[r2SCAN meta-GGA] NbPt6In in P4/mmm (remark: metallic, and in good metals electrons carry most of the heat): bulk over shear modulus = 2.63, longitudinal sound speed = 4.47 km/s, transverse sound speed = 2.24 km/s, mean sound speed = 2.52 km/s, Debye temperature = 298 K, minimum lattice thermal conductivity = 0.79 W/(m K)